Relaxed structures from a DFT study of Ge on Ga's site at the Ga core of the perfect 60° dislocation in GaAs (F-43m)

They can include metastable forms and reference structures, such as a clean host or a free molecule. Learned potentials proposed many of the starting structures, and made any amorphous part.

The defect in the dipole's cell (As288Ga287Ge, charge -1), relaxed in r2SCAN:
576
Lattice="18.9511 -19.7375 -0.8986 22.6495 19.7375 0.508 0 0 16.0337" pbc="T T T"
As 24.771 -0.437 -0.208
As 23.01 -3.713 0.016
Ga 18.336 -2.881 0.001
Ga 25.313 -2.865 0.017
Ga 23.177 -6.172 0.142
As 16.1 -3.756 0.086
As 20.646 -16.858 0.205
Ga 23.025 -16.023 0.204
As 23.189 -13.555 0.234
As 25.608 -10.269 0.231
Ga 20.924 -9.454 0.221
As 20.871 -6.995 0.164
As 27.962 -6.907 0.207
Ga 16.266 -6.197 0.223
As 30.354 -3.406 0.182
Ga 16.119 -16.041 0.259
As 16.273 -13.586 0.321
Ga 25.553 -12.76 0.251
Ga 18.575 -12.743 0.262
As 18.62 -10.288 0.265
Ga 27.954 -9.427 0.272
Ga 30.304 -5.962 0.273
Ga 14.065 -9.484 0.384
As 14.011 -7.061 0.389
Ga 11.646 -3.019 0.414
As 11.141 -0.644 0.385
As 11.781 -10.291 0.509
Ga 32.923 -2.724 0.459
Ga 9.474 -6.37 0.619
As 33.613 -0.334 0.619
Ga 35.974 0.419 0.648
As 7.161 -7.047 0.726
As 9.472 -3.986 0.742
As 40.438 -0.436 0.653
As 36.467 2.855 0.823
Ga 5.172 -2.854 0.874
Ga 1.204 0.443 1.042
Ga 32.124 3.973 0.992
Ga 34.435 7.04 0.954
As 5.712 -0.438 1.069
Ga 8.136 0.331 1.066
Ge 30.28 0.88 1.149
As 8.822 2.745 1.137
As 32.119 6.363 1.055
Ga 29.811 10.282 1.168
As 29.839 3.252 1.264
Ga 11.358 3.452 1.267
As 11.315 6.005 1.252
Ga 13.651 6.927 1.33
Ga 27.546 7.099 1.277
As 13.657 9.449 1.276
As 27.513 9.515 1.278
Ga 16.003 10.273 1.348
As 16.065 12.759 1.346
Ga 25.33 13.594 1.343
Ga 25.447 3.739 1.428
As 18.405 6.151 1.415
As 25.306 6.189 1.374
Ga 20.712 6.981 1.415
As 20.669 9.443 1.381
Ga 22.974 10.282 1.359
As 23.028 12.739 1.379
Ga 18.425 13.557 1.391
As 18.625 16.02 1.445
As 25.505 16.045 1.416
As 14.448 -0.544 1.547
As 16.252 2.835 1.47
As 23.207 2.863 1.53
Ga 18.555 3.685 1.505
Ga 20.999 16.865 1.458
Ga 16.676 0.386 1.675
As 21.353 -0.441 1.769
As 28.264 -0.283 1.815
Ga 23.607 0.422 1.762
As 19.518 -3.719 2.028
Ga 21.793 -2.882 1.991
As 26.614 -3.626 2.063
Ga 14.934 -2.931 2.073
Ga 28.956 -2.698 2.1
Ga 19.534 -16.022 2.217
Ga 22.038 -12.731 2.239
As 22.094 -10.264 2.228
Ga 24.425 -9.444 2.224
As 17.417 -7.019 2.227
As 24.394 -6.966 2.161
Ga 19.695 -6.174 2.16
Ga 26.721 -6.11 2.184
As 17.2 -16.884 2.251
As 19.708 -13.563 2.259
Ga 15.164 -12.744 2.338
As 29.118 -10.312 2.294
Ga 17.476 -9.466 2.274
As 31.476 -6.878 2.304
As 15.192 -10.305 2.371
Ga 12.869 -6.267 2.411
Ga 33.855 -6.115 2.444
As 12.751 -3.853 2.398
Ga 10.636 -9.523 2.538
As 34.015 -3.636 2.488
Ga 32.402 0.723 2.501
As 10.613 -7.124 2.596
Ga 36.45 -2.863 2.554
As 36.986 -0.435 2.667
Ga 39.36 0.418 2.669
Ga 6.075 -6.206 2.755
Ga 8.464 -3.093 2.789
Ga 35.42 3.758 2.835
As 6.162 -3.774 2.852
As 35.521 6.189 2.933
As 2.278 -0.413 3.04
As 33.123 3.04 2.954
As 9.054 -0.726 3.092
Ga 4.653 0.438 3.072
As 5.205 2.866 3.104
Ga 7.653 3.623 3.136
Ga 30.985 7.112 3.093
As 30.962 9.516 3.149
As 7.76 6.115 3.161
Ga 10.139 6.895 3.235
As 12.669 2.706 3.311
Ga 28.725 3.945 3.29
As 28.694 6.348 3.274
Ga 12.487 10.329 3.258
Ga 26.388 10.318 3.297
As 26.423 12.752 3.333
Ga 13.15 0.234 3.43
Ga 14.989 3.637 3.431
As 14.878 6.124 3.359
As 21.879 6.161 3.429
Ga 17.207 6.966 3.405
Ga 24.159 7.006 3.381
As 17.18 9.443 3.362
As 24.111 9.457 3.358
Ga 19.51 10.262 3.384
As 19.573 12.728 3.393
Ga 21.902 13.564 3.393
Ga 24.435 16.891 3.436
As 19.765 2.857 3.537
As 26.57 2.937 3.469
Ga 22.04 3.704 3.516
As 22.101 16.022 3.451
As 17.895 -0.447 3.73
Ga 20.154 0.409 3.73
As 24.833 -0.415 3.802
Ga 27.056 0.534 3.764
As 23.02 -3.702 4.024
Ga 18.336 -2.882 4.01
Ga 25.325 -2.853 4.026
Ga 23.182 -6.165 4.149
As 16.1 -3.757 4.095
As 20.645 -16.857 4.212
Ga 23.024 -16.023 4.211
As 23.188 -13.556 4.242
As 25.607 -10.27 4.239
Ga 20.924 -9.451 4.229
As 20.875 -6.99 4.171
As 27.957 -6.911 4.212
Ga 16.265 -6.198 4.231
As 30.327 -3.421 4.182
Ga 16.1 -16.043 4.26
As 16.265 -13.587 4.328
Ga 25.552 -12.761 4.259
Ga 18.57 -12.744 4.268
As 18.62 -10.287 4.273
Ga 27.952 -9.43 4.278
Ga 30.297 -5.974 4.273
Ga 14.064 -9.486 4.391
As 14.01 -7.063 4.397
Ga 11.647 -3.019 4.424
As 11.143 -0.644 4.395
As 11.781 -10.296 4.517
Ga 32.856 -2.707 4.466
Ga 9.475 -6.37 4.629
As 33.365 -0.263 4.573
Ga 35.828 0.445 4.63
As 7.162 -7.049 4.735
As 40.439 -0.439 4.658
As 9.473 -3.987 4.751
As 36.433 2.86 4.824
Ga 5.174 -2.856 4.882
Ga 1.205 0.443 5.048
Ga 32.128 3.953 5.005
Ga 34.436 7.033 4.962
As 5.716 -0.439 5.076
Ga 8.14 0.33 5.074
As 8.823 2.745 5.145
As 32.125 6.346 5.068
As 29.886 3.137 5.235
Ga 29.813 10.28 5.179
Ga 11.358 3.452 5.275
As 11.315 6.005 5.26
Ga 13.651 6.927 5.338
Ga 27.55 7.1 5.293
As 13.656 9.449 5.283
As 27.515 9.515 5.291
As 18.405 6.15 5.425
As 25.306 6.197 5.39
Ga 20.712 6.98 5.427
As 20.67 9.442 5.39
Ga 16.002 10.273 5.356
Ga 22.974 10.28 5.369
As 23.029 12.737 5.388
As 16.065 12.76 5.351
Ga 18.426 13.557 5.398
Ga 25.332 13.591 5.355
As 25.507 16.042 5.425
As 16.253 2.835 5.481
As 23.202 2.863 5.544
Ga 18.557 3.685 5.515
Ga 25.434 3.751 5.467
As 18.625 16.019 5.45
Ga 20.998 16.862 5.464
As 14.448 -0.545 5.558
Ga 16.676 0.385 5.687
As 21.365 -0.439 5.774
As 28.262 -0.353 5.813
Ga 23.623 0.423 5.762
As 19.521 -3.716 6.036
Ga 21.798 -2.88 6
As 26.605 -3.65 6.075
Ga 14.934 -2.931 6.082
Ga 28.953 -2.763 6.128
Ga 30.248 0.914 6.093
Ga 19.525 -16.023 6.22
Ga 22.034 -12.733 6.246
As 22.09 -10.267 6.236
Ga 24.421 -9.449 6.232
As 17.42 -7.015 6.235
As 24.389 -6.974 6.17
Ga 19.698 -6.171 6.168
Ga 26.716 -6.129 6.194
As 17.185 -16.884 6.252
As 19.703 -13.564 6.265
Ga 15.172 -12.735 6.349
As 29.118 -10.312 6.301
Ga 17.479 -9.462 6.283
As 31.475 -6.877 6.308
As 15.195 -10.299 6.381
Ga 12.869 -6.269 6.419
Ga 33.853 -6.108 6.442
As 12.751 -3.856 6.407
Ga 10.637 -9.527 6.546
As 34.01 -3.622 6.472
As 10.613 -7.127 6.605
Ga 36.446 -2.855 6.551
As 36.933 -0.42 6.626
Ga 39.331 0.42 6.649
Ga 32.564 0.72 6.726
Ga 6.075 -6.209 6.765
Ga 8.463 -3.094 6.798
As 6.161 -3.776 6.862
Ga 35.449 3.781 6.858
As 35.532 6.205 6.947
As 2.285 -0.413 7.041
As 33.161 3.077 6.984
As 9.052 -0.727 7.101
Ga 4.658 0.439 7.077
As 5.207 2.867 7.11
Ga 7.654 3.623 7.143
Ga 30.994 7.105 7.104
As 7.76 6.116 7.169
Ga 10.139 6.896 7.242
As 30.963 9.51 7.158
As 12.667 2.705 7.319
Ga 28.762 3.916 7.262
As 28.709 6.323 7.274
Ga 12.487 10.329 7.265
Ga 26.392 10.309 7.314
As 26.425 12.745 7.346
Ga 13.147 0.233 7.438
Ga 14.987 3.637 7.439
As 14.877 6.123 7.367
As 21.882 6.159 7.44
Ga 17.206 6.964 7.413
Ga 24.161 7.008 7.398
As 17.18 9.441 7.368
As 24.111 9.458 7.371
Ga 19.509 10.261 7.391
As 19.574 12.726 7.398
Ga 21.902 13.563 7.4
Ga 24.437 16.893 7.442
As 19.767 2.857 7.549
As 26.597 2.918 7.472
Ga 22.042 3.702 7.534
As 22.104 16.02 7.456
As 17.904 -0.445 7.739
Ga 20.166 0.41 7.74
As 24.826 -0.43 7.813
Ga 27.049 0.5 7.776
As 23.019 -3.706 8.034
Ga 18.338 -2.881 8.019
Ga 25.327 -2.867 8.041
As 16.102 -3.756 8.104
As 20.643 -16.856 8.214
Ga 23.023 -16.023 8.216
As 23.188 -13.556 8.249
As 25.607 -10.271 8.247
Ga 20.925 -9.452 8.238
As 20.874 -6.991 8.18
As 27.959 -6.915 8.223
Ga 16.266 -6.197 8.24
Ga 23.181 -6.169 8.159
As 30.341 -3.429 8.204
Ga 16.112 -16.04 8.275
As 16.27 -13.584 8.339
Ga 25.552 -12.762 8.267
Ga 18.573 -12.742 8.279
As 18.621 -10.286 8.282
Ga 27.953 -9.433 8.287
Ga 30.303 -5.982 8.285
Ga 14.065 -9.486 8.401
As 14.011 -7.062 8.406
Ga 11.646 -3.022 8.432
As 11.141 -0.647 8.402
As 11.781 -10.295 8.528
Ga 32.89 -2.738 8.482
Ga 9.473 -6.374 8.637
As 40.438 -0.435 8.636
As 7.161 -7.055 8.744
As 33.523 -0.32 8.679
Ga 35.927 0.439 8.671
As 9.472 -3.99 8.759
As 36.451 2.867 8.845
Ga 5.173 -2.854 8.889
Ga 1.204 0.444 9.041
Ga 32.131 3.952 9.037
Ga 34.436 7.034 8.977
As 5.714 -0.438 9.084
Ga 8.137 0.331 9.082
As 32.126 6.346 9.086
As 8.823 2.745 9.153
Ga 29.813 10.272 9.188
As 29.891 3.119 9.254
Ga 11.357 3.452 9.284
As 11.314 6.005 9.268
Ga 13.65 6.927 9.346
Ga 27.569 7.059 9.309
As 13.655 9.449 9.291
As 27.522 9.486 9.3
As 16.065 12.759 9.349
As 18.403 6.151 9.432
As 25.314 6.183 9.398
Ga 20.709 6.981 9.434
As 20.667 9.442 9.398
Ga 16.002 10.272 9.359
Ga 22.971 10.281 9.379
As 23.028 12.739 9.397
Ga 18.425 13.558 9.4
Ga 25.329 13.597 9.36
As 18.627 16.021 9.444
As 25.505 16.047 9.432
As 16.251 2.834 9.488
Ga 18.554 3.685 9.523
Ga 25.463 3.736 9.481
Ga 21.001 16.865 9.465
As 14.446 -0.545 9.564
As 23.221 2.859 9.554
Ga 16.674 0.385 9.691
As 21.376 -0.438 9.786
As 28.283 -0.354 9.832
Ga 23.639 0.42 9.786
As 19.522 -3.716 10.044
Ga 21.798 -2.88 10.01
As 26.61 -3.652 10.088
Ga 14.933 -2.932 10.089
Ga 28.961 -2.764 10.147
Ga 30.296 0.887 10.096
Ga 19.537 -16.021 10.229
As 22.092 -10.266 10.244
Ga 24.423 -9.449 10.241
As 17.42 -7.015 10.244
As 24.39 -6.974 10.179
Ga 19.698 -6.171 10.177
Ga 26.718 -6.13 10.205
As 17.205 -16.881 10.262
As 19.709 -13.562 10.274
Ga 22.038 -12.732 10.254
As 29.117 -10.314 10.311
Ga 17.479 -9.462 10.292
As 31.476 -6.883 10.321
Ga 15.173 -12.735 10.36
As 15.196 -10.299 10.39
Ga 12.868 -6.27 10.428
Ga 33.86 -6.131 10.45
As 12.75 -3.856 10.415
As 34.035 -3.655 10.481
Ga 10.635 -9.529 10.557
As 10.612 -7.128 10.614
Ga 36.47 -2.867 10.559
As 37.035 -0.443 10.636
Ga 39.393 0.419 10.656
Ga 32.614 0.714 10.743
Ga 6.073 -6.206 10.77
Ga 8.463 -3.093 10.805
As 6.16 -3.774 10.869
Ga 35.448 3.78 10.877
As 2.275 -0.41 11.045
As 33.16 3.078 11.016
As 35.533 6.205 10.961
As 9.052 -0.726 11.109
Ga 4.651 0.439 11.083
As 5.204 2.867 11.117
Ga 30.992 7.1 11.123
Ga 7.652 3.623 11.151
As 7.759 6.115 11.177
As 30.962 9.506 11.17
As 12.667 2.706 11.328
Ga 28.808 3.853 11.35
As 28.723 6.277 11.297
Ga 10.138 6.894 11.251
Ga 12.487 10.325 11.275
Ga 26.388 10.316 11.306
As 26.423 12.75 11.347
Ga 13.148 0.234 11.446
Ga 14.987 3.637 11.447
As 14.876 6.125 11.376
As 21.88 6.159 11.444
Ga 17.205 6.967 11.42
Ga 24.161 7.003 11.401
As 17.178 9.444 11.375
As 24.11 9.455 11.374
Ga 19.507 10.264 11.399
As 19.571 12.729 11.405
Ga 21.9 13.567 11.407
Ga 24.434 16.895 11.449
As 26.613 2.906 11.494
Ga 22.043 3.702 11.535
As 22.101 16.025 11.462
As 19.766 2.857 11.552
As 17.896 -0.447 11.742
Ga 20.155 0.409 11.74
As 24.858 -0.426 11.833
Ga 27.099 0.494 11.823
As 23.02 -3.705 12.042
Ga 18.335 -2.882 12.026
As 16.099 -3.757 12.111
Ga 25.328 -2.866 12.053
As 20.648 -16.856 12.226
Ga 23.026 -16.023 12.227
Ga 20.926 -9.451 12.247
As 20.874 -6.991 12.189
As 27.961 -6.913 12.234
Ga 16.264 -6.199 12.248
Ga 23.181 -6.168 12.168
As 30.349 -3.425 12.218
Ga 16.123 -16.039 12.283
As 16.276 -13.583 12.347
As 23.189 -13.556 12.258
Ga 25.553 -12.762 12.276
Ga 18.577 -12.742 12.287
As 18.622 -10.286 12.29
As 25.608 -10.271 12.256
Ga 27.954 -9.431 12.296
Ga 30.305 -5.975 12.296
Ga 14.061 -9.49 12.41
As 14.009 -7.065 12.414
Ga 11.646 -3.019 12.44
As 11.14 -0.644 12.412
As 11.777 -10.303 12.537
Ga 32.915 -2.757 12.479
Ga 9.473 -6.37 12.645
As 33.649 -0.371 12.616
As 7.16 -7.047 12.75
As 40.453 -0.437 12.662
Ga 36.007 0.429 12.652
As 9.472 -3.987 12.767
Ga 5.17 -2.854 12.898
As 36.468 2.865 12.853
Ga 34.426 7.023 12.99
As 5.708 -0.437 13.092
Ga 8.134 0.331 13.09
Ga 1.212 0.444 13.059
Ga 32.086 3.921 13.071
As 32.116 6.322 13.1
As 8.821 2.745 13.162
Ga 29.81 10.282 13.192
Ga 11.356 3.452 13.292
As 11.313 6.005 13.277
Ga 27.552 7.091 13.287
As 13.655 9.449 13.302
As 27.514 9.509 13.292
As 29.898 2.979 13.352
As 18.404 6.152 13.44
As 25.311 6.181 13.399
Ga 13.65 6.927 13.356
Ga 20.711 6.982 13.441
As 20.667 9.444 13.405
Ga 16.003 10.27 13.371
Ga 22.972 10.283 13.383
As 23.026 12.741 13.403
As 16.067 12.754 13.365
Ga 18.426 13.554 13.412
Ga 25.329 13.595 13.367
As 25.503 16.047 13.44
As 16.252 2.835 13.495
Ga 18.555 3.686 13.529
Ga 25.457 3.729 13.49
As 18.634 16.017 13.461
Ga 21.006 16.865 13.477
As 14.448 -0.544 13.572
As 23.212 2.861 13.555
Ga 16.676 0.386 13.7
As 21.356 -0.442 13.781
Ga 23.612 0.419 13.772
As 28.318 -0.349 13.887
Ga 21.794 -2.882 14.015
As 19.518 -3.718 14.052
As 26.605 -3.658 14.097
Ga 14.933 -2.93 14.098
Ga 19.537 -16.022 14.24
Ga 24.421 -9.451 14.25
As 24.387 -6.978 14.188
Ga 19.697 -6.172 14.185
Ga 26.712 -6.131 14.214
Ga 28.948 -2.748 14.15
As 17.206 -16.883 14.274
As 19.709 -13.564 14.284
Ga 22.037 -12.733 14.264
As 22.091 -10.269 14.253
As 29.118 -10.312 14.321
Ga 17.48 -9.462 14.299
As 17.419 -7.016 14.252
As 31.476 -6.877 14.333
Ga 15.176 -12.735 14.366
As 15.197 -10.299 14.398
Ga 12.87 -6.267 14.436
As 12.751 -3.853 14.423
Ga 33.86 -6.126 14.464
As 34.036 -3.65 14.499
Ga 10.635 -9.522 14.562
As 10.613 -7.123 14.621
Ga 36.47 -2.866 14.571
Ga 32.708 0.632 14.614
Ga 30.34 0.774 14.555
As 37.029 -0.442 14.665
Ga 39.387 0.417 14.678
Ga 6.073 -6.205 14.779
Ga 8.462 -3.093 14.814
As 6.16 -3.773 14.877
Ga 35.449 3.777 14.883
As 33.179 3.032 15.006
As 35.538 6.202 14.966
As 9.051 -0.725 15.117
As 2.276 -0.411 15.064
Ga 4.652 0.439 15.097
As 5.205 2.867 15.128
Ga 30.976 7.119 15.113
Ga 7.652 3.623 15.161
As 7.759 6.116 15.187
As 30.961 9.522 15.173
As 12.668 2.706 15.336
Ga 28.76 3.959 15.259
As 28.687 6.358 15.285
Ga 10.139 6.896 15.261
Ga 12.487 10.33 15.285
Ga 26.389 10.313 15.315
As 14.877 6.124 15.384
Ga 17.206 6.966 15.43
Ga 24.161 7.007 15.402
As 17.179 9.443 15.387
As 24.11 9.458 15.381
Ga 19.509 10.264 15.408
As 19.572 12.729 15.417
As 26.423 12.749 15.355
Ga 21.9 13.566 15.417
Ga 13.148 0.234 15.454
As 26.611 2.897 15.489
Ga 14.988 3.637 15.455
Ga 22.04 3.701 15.54
As 21.881 6.159 15.451
As 22.1 16.025 15.477
Ga 24.434 16.894 15.461
As 19.764 2.857 15.56
Ga 20.16 0.41 15.749
As 17.899 -0.446 15.752
Ga 27.001 0.446 15.786
